Formula & Symmetry & Case & Method & Remark & Result \\
\hline
Ge vacancy near the interface of pseudomorphic Si$_{0.75}$Ge$_{0.25}$ on Si(001) & - & depth 0.7 Å in Si$_{0.75}$Ge$_{0.25}$ from interface 1, 4 Si nearest neighbours & HSE06 & one site in one model & net magnetic moment (spin only) in charge state -2 0.00 Bohr magnetons; smallest Si-Si interatomic distance across the vacant site (charge state -2) 2.54 Å \\
clean Co(0001) surface & - & C atom (bonded to H and 2 C, and to Co of the surface; C-C 1.42 to 1.44 Å, C-surface Co 2.04 Å; one of 3 alike) of intact adsorbed aniline, coverage 1.19 × 10¹⁴ cm⁻² & PBEsol ΔSCF on r2SCAN+rVV10 geometries & its lab check passed, but had no case like this & C 1s core-electron binding energy (CEBE) from E$_F$ on a scale anchored to one measured line 284.57 eV \\
H2O adsorbed on bare amorphous Al2O3 & - & coverage 0.90 per nm², reacted: split into OH (on Al) and H (on O), 1 O-H bond opened & rev-vdW-DF2//r2SCAN+rVV10 & not checked against measurements; one small patch, and a learned potential made the glass; other products may be lower & reactive adsorption energy E$_{ads}$ vs. gas-phase adsorbate (more negative = stronger binding) -2.01 eV \\
gaseous CuCl(C2Me2)⁺ & - & doublet, cation of: (2-butyne)chlorocopper & ωB97X-D3(BJ) & - & interatomic distance d(Cu-Cl) 2.045 Å; central atom–ligand distance d(Cu–C) 2.076 Å; C2Me2-Cu-Cl angle 180 degrees \\
low-density a-InGaZnO$_4$ model with ρ = 5.53 g·cm⁻³ & - & Ga atom (bonded to 4 O; 3.92 Å from the defect) at an O vacancy (charge 0; the missing O was bonded to 1 Ga and 3 Zn; nearest metals Zn at 1.7 Å, Ga at 1.8 Å, Zn at 2.2 Å, Zn at 3.3 Å and Zn at 3.5 Å) & HSE06 on r2SCAN geometries & such values missed their lab check; a learned potential made the glass & ⁷¹Ga quadrupole coupling constant (C_Q) 22.6 MHz \\
clean W(110) surface & - & reaction [C5H7O2]* + Mo(cht)(CO)3 → [C5H7O2]Mo(cht)(CO)2* + CO (Mo(cht)(CO)3 = tricarbonyl(cycloheptatriene)molybdenum) at a full inhibitor layer of acetylacetone (enol) (bound by Hacac → C5H7O2* + ½ H2; 2.7 per nm²), supercell area 1.48 nm², p$_{gas}$ = 10 Pa & transition-state theory on optB88-vdW//r2SCAN+rVV10 & not checked against measurements; a spectator ligand has slipped on or left its metal; from a constrained structure, not a true saddle; with estimated vibrations & log10 k$_{fwd}$ (k$_{fwd}$ in s⁻¹, adsorbed reactant) at 250 °C -13.2 \\
(001)Si/SiO$_2$ structure & - & Si dangling bond (backed by three Si, a model of the Pb1 centre) (charge 0; spin moment 1 μB; 0.7 Å into the Si from the interface; nearest its centre are Si at 0.0 Å, Si at 2.3 Å and Si at 2.3 Å) in a stack & PBEsol on HSE06 geometries & atoms' shifts narrowly missed their lab check; one small model of the interface & initial-state O 1s binding energy shift due to the defect, for a single atom 3.6 Å from the defect centre -0.02 eV; initial-state Si 2p binding energy shift due to the defect, for a single atom 3.6 Å from the defect centre 0.04 eV; defect-induced O 1s XPS binding energy shift in the initial-state approximation, averaged over 2 atoms located 3.7 Å from the center of the defect -0.01 eV; initial-state Si 2p binding energy shift due to the defect, for a single atom 3.9 Å from the defect centre -0.01 eV; defect-induced Si 2p XPS binding energy shift in the initial-state approximation, averaged over 3 atoms located 4.0 Å from the center of the defect 0.01 eV; initial-state Si 2p binding energy shift due to the defect, for a single atom 4.1 Å from the defect centre 0.01 eV \\
ruthenium & Fm$\bar{3}$m, No. 225 & B interstitial at the (111) CTB & RPBE on r2SCAN geometries & not checked against measurements & ΔE$_{seg}$, most favourable site in the fault, negative values favouring segregation 0.767 eV; minimum segregation energy among sites near the fault, negative if attractive 0.030 eV \\
bare Co(0001) surface relative to amorphous HfO$_2$ with 6.7 OH nm⁻² & - & initial uptake of tetrakis(dimethylamido)hafnium after the inhibitor acetylacetone (enol) (100 Pa; a layer with a one-molecule gap in each cell wherever it stays), at 10 Pa precursor & transition-state theory on r2SCAN+rVV10 (no better than guessing on published processes) & this method missed its lab check on sticking probabilities; first steps on ideal surfaces, not a film's selectivity; one patch of a glass that a learned potential made; the limits are for a further step that takes 1 s or no time; this approach missed its lab check on selectivity; uptake on Co(0001) may be too high; uptake on HfO2 is rough & lower limit of log10 r$_{uptake}$(Co(0001)) − log10 r$_{uptake}$(HfO$_2$) at 150 °C -0.7; lower limit of log10 r$_{uptake}$(Co(0001)) − log10 r$_{uptake}$(HfO$_2$) at 250 °C -0.4; lower limit of log10 r$_{uptake}$(Co(0001)) − log10 r$_{uptake}$(HfO$_2$) at 350 °C -0.1; upper bound on log10 of the uptake-rate ratio, Co(0001) to HfO$_2$, at 150 °C 12.4; upper bound on log10 of the uptake-rate ratio, Co(0001) to HfO$_2$, at 250 °C 11.0; upper bound on log10 of the uptake-rate ratio, Co(0001) to HfO$_2$, at 350 °C 9.4 \\
(101)-oriented α-cristobalite SiO$_2$ with 4.9 single surface silanol groups per square nanometer & - & etch step (*O)3TiF + HF(g) → (*O)2TiF2···*OH (HF adding across the Ti-O back bond; Ti in place of the reacting Si atom), computational cell spanning 1.63 nm² in the surface plane & RPBE//r2SCAN+rVV10 & r2SCAN+rVV10 missed its lab check on barriers & intrinsic activation barrier (referenced to the adsorbed reactants) 0.23 eV; saddle-point energy relative to the separated-reactant asymptote 0.31 eV; energy barrier for the reverse reaction 0.33 eV; overall activation energy (maximum energy increase from any state to any subsequent state) 0.31 eV \\
gas-phase reaction Hf(CH3)2Cp2 + Si(OH)(OSiH3)3 → Hf(OSi(OSiH3)3)(CH3)2Cp + CpH & - & second reactant: a molecular model of a lone silanol; surface modeled: silica & PW6B95-D3(BJ)//ωB97X-D3(BJ) & not checked against measurements; part of the path wasn't followed, so the barrier may be higher & enthalpy barrier at 298 K with respect to the free reactants on the singlet potential energy surface 54.8 kJ/mol \\
metal/barrier/metal stack of fcc Ir(111), 4 atomic planes of NaCl-structure ZrN(001), and fcc Ir(111) & - & bottom-up layer order, 5:3:5 surface meshes in the common cell, largest strain 1.8%, in-plane misorientation of close-packed rows 14° between layers 1 and 2 and 14° between layers 2 and 3, crystal axes of the two leads aligned & r2SCAN & an idealized interface & interlayer gap between the lower Ir and the ZrN 2.69 Å; shortest Ir-N contact at the bottom ZrN-on-Ir interface 3.21 Å; shortest Ir-Zr contact at the bottom ZrN-on-Ir interface 2.70 Å \\
gas-phase dissociative ionization e⁻ + GeMe3(StBu) → GeMe3 + StBu⁺ (rearranged) + 2 e⁻ & - & - & B2GP-PLYP-D3(BJ)//ωB97X-D3(BJ) & not checked against measurements & thermodynamic threshold energy at 0 K 9.77 eV \\
RuCp2 adsorbed on amorphous HfO2 with 6.7 OH per nm² & - & molecularly adsorbed at 0.84 per nm² & r2SCAN+rVV10 & one small patch, and a learned potential made the glass & net Bader charge of the adsorbate 0.02 e; change in vacuum level on adsorption -0.09 eV \\
diamond cubic silicon & Fd$\bar{3}$m, No. 227 & complex formed by a substitutional indium atom and a native silicon interstitial ($\mathrm{In_{Si}}$–$\mathrm{Si_{i}}$), charge 0, spin 1/2, about Cs symmetry, nucleus: Si with 4 Si at 2.35 to 2.40 Å, 2.73 Å from the atom with the most spin & PBEsol on HSE06 geometries & probably depends on the cell's size; rough, as it's sensitive to the k-mesh; the isotropic part lacks core polarization & ²⁹Si Fermi contact term -3.89 MHz; axial spin-dipolar term b of the ²⁹Si A-tensor (A∥ = a$_{iso}$ + 2b) 0.29 MHz \\
Ga-Zn-O in the amorphous phase (Ga:Zn at. ratio 1:1) & - & O atom (bonded to 2 Ga and 1 Zn at 1.82 to 2.04 Å), quenched structure 1, no defects & r2SCAN & such values missed their lab check; a learned potential made the glass & ¹⁷O quadrupole coupling C_Q (eQV_zz/h) 5.71 MHz; EFG asymmetry parameter η 0.67 \\
S_i (intralayer) in free-standing monolayer 2H-WS$_2$ & - & - & dielectric-dependent range-separated hybrid r2SCAN & the same atoms are lower as another defect; such values missed their lab check & (+1/0) charge transition level above the VBM 0.85 eV; (+1/0) charge transition level below the CBM 2.08 eV; (+1/0) charge transition level relative to the vacuum level -5.58 eV; (0/-1) charge transition level above the VBM 2.59 eV; (0/-1) charge transition level below the CBM 0.34 eV; (0/-1) charge transition level relative to the vacuum level -3.84 eV \\
single F atom inserted into amorphous Ta$_2$N & - & average over simulation cells & r2SCAN & not checked against measurements; a cell of the glass isn't fully settled; a most stable site has a host atom moved to another place, and a lower one may have been missed; a learned potential made the glass & zero-point correction to the solution energy at the most stable site (from F2 gas) 0.02 eV; zero-point correction to the activation energy of diffusion 0.00 eV \\
Si–N bond scission in Si(NH$_2$)$_3$-N(CH$_3$)SiH$_3$, a molecular model of SiCN, via acidic hydrolysis with H$_3$O⁺ in water & - & with 3 extra explicit water molecules and 1 M etchant, via an associative route other than the lowest route identified & ωB97M-V/SMD//B3LYP-D4 & this method missed its lab check; ωB97M-V's Si-N barriers are far below those from measured etch rates & Gibbs energy of activation at 25 °C taken as the largest increase from the reactants or any preceding minimum 72.5 kJ/mol \\
AlMeCl2 adsorbed on bare TiN(100) & - & molecularly adsorbed at 0.86 per nm² & r2SCAN+rVV10 & - & deformation energy of the substrate 0.41 eV; energy cost of distorting the adsorbate from its free geometry to its adsorbed geometry 0.88 eV; E$_{int}$ between the deformed adsorbate and surface -4.00 eV; non-local van der Waals contribution to the adsorption energy -0.47 eV \\
gas-phase dissociative electron attachment e⁻ + Cu(OiPr) → Cu + OiPr⁻ & - & - & r2SCAN-D4//ωB97X-D3(BJ) & not checked against measurements & thermodynamic threshold energy at 0 K 0.97 eV \\
bixbyite indium oxide & - & complex formed by a magnesium-on-indium substitution and a missing indium atom ($\mathrm{Mg_{In}}$–$\mathrm{V_{In}}$), charge 0, spin 1, on the In site with 6 O at a mean 2.18 Å and the In site with 6 O at a mean 2.19 Å, about C1 symmetry, nucleus: O with 3 In at 2.07 to 2.15 Å, 2.82 Å from the atom with the most spin & HSE06 & - & oxygen-17 hyperfine interaction tensor eigenvalue closest to zero -0.10 MHz; oxygen-17 hyperfine interaction tensor eigenvalue with the middle absolute value -0.29 MHz; ¹⁷O principal hyperfine coupling constant (largest in magnitude) -8.24 MHz; core-polarisation term of the isotropic ¹⁷O HFCC 2.08 MHz \\
gaseous isopropoxodimethylaluminium dimer ([AlMe2(OiPr)]2) & - & C atom (bonded to 3 H and C; one of 4 alike), isolated molecule & RPBE ΔSCF on r2SCAN+rVV10 geometries & its lab check passed, but lacked some of these elements & vacuum-referenced C 1s core-level binding energy calibrated against one experimental peak 290.62 eV; C 1s binding energy shift relative to C bonded to 4 H in gas-phase CH$_4$ -0.22 eV \\
gas-phase dissociation AlMe(vinyl)⁺ → Al(vinyl)⁺ + CH3 & - & - & ωB97M-V//ωB97X-D3(BJ) & not checked against measurements & ΔE of dissociation at 0 K 3.50 eV \\